{"compound": "SrGeS2O8", "space_group": "R-3m", "method": "HSE06", "calculated min. direct gap [eV]": 5.393}
{"compound": "C6H16Al2Cl4N2", "space_group": "P-1", "system": "at 0.5 GPa", "method": "PET-OMAD-S+D3(BJ) (machine-learned potential)", "average volume per atom [Å^3/atom]": 10.3}
{"compound": "YScAu2Cd2", "space_group": "P4/mmm", "method": "M06-SX", "calculated E_gap [eV]": 0.00}
{"compound": "InAl2BP4", "space_group": "Cm", "method": "LAK", "calculated min. direct gap [eV]": 1.031}
{"compound": "KGaSiS4", "space_group": "I-4", "method": "BEEF-vdW", "calculated E_gap [eV]": 3.05}
{"compound": "FeNiP", "space_group": "P-62m", "method": "TPSS", "average volume per atom [Å^3/atom]": 10.7}
{"compound": "Cu2RhAl3", "space_group": "P4/mmm", "method": "AM05", "formation energy [eV per atom]": -0.49}
{"compound": "Zr2FeIr2CoAl2", "space_group": "P-4m2", "system": "under uniaxial strain of +1.5% in the [001] direction, other dimensions fixed", "method": "PBEsol", "net magnetization [Bohr magnetons per atom]": 0.09}
{"compound": "TlGaF6", "space_group": "R-3", "system": "-1.5% (0001) biaxial strain", "method": "GW (G0W0 from HSE06)", "calculated E_gap [eV]": 6.88}
{"compound": "Ga3B2SbN3As3", "space_group": "P31m", "system": "pressure: 4.5 GPa", "method": "r2SCAN", "average volume per atom [Å^3/atom]": 14.3}
{"compound": "HfV2CrC4", "space_group": "R3m", "method": "r2SCAN", "remark": "doubtful", "formation energy [eV per atom]": -0.50}
{"compound": "Sr3Ag4Si2", "space_group": "C2/m", "system": "in the Sr3Zn4Si2 lattice", "method": "optB88-vdW", "N(E) within ~0.2 eV of EF [states/eV per atom]": 0.402}